(110) BaInO5Ta surface (C2/c, No. 15), 11.0 Å thick layer by HSE12s (remark: doubtful: it includes the strain energy of another functional's geometry) → surface energy per unit area 0.80 J/m2
PtS6SnTa (Cm, No. 8), sheet, 1 layer thick by rVV10 → electronic DOS in a window of about ±0.2 eV centered on the Fermi energy 0.350 states/eV per atom
CaIrO3-type magnesium metasilicate, Re-for-Mg substitution, 25% Re-doped by optB88-vdW (remark: doubtful) → calculated max. energy gap near EF 1.955 eV [expt.: undoped MgSiO3 (enstatite, Pbca): band gap 8.8 eV (300 K, normal-incidence specular reflectance)]
Pb2SSnTe2 (P3m1, No. 156), Cl-for-Te substitution (next to 6 Pb), 1-in-8 replacement by HSE06 hybrid DFT (remark: doubtful: the cells may differ in a second way, such as a distortion that only some of them made, so their differences needn't come from the stated change) → calculated max. energy gap near EF 0.569 eV, calculated HOMO-LUMO energy gap ΔEHL 0.000 eV
Bi2Sb2SeTe5 (P2/m, No. 10) by rev-vdW-DF2 (remark: doubtful) → k (589 nm) 6.169
(11-20) hexagonal lanthanum oxysulphide surface (P-3m1, No. 164), 6.0 Å thick layer by r2SCAN meta-GGA → calculated smallest valence-to-conduction band gap at the same k-point 2.769 eV
GeNTi3 (Cmcm, No. 63), neutral N monovacancy, 30-atom supercell, elemental reference states by r2SCAN meta-GGA → energy of formation 4.62 eV
(11-20) AcBi2KLi2 surface (P-3m1, No. 164), 7.3 Å thick layer by HSE06 hybrid DFT → ionization potential (IP) 3.74 eV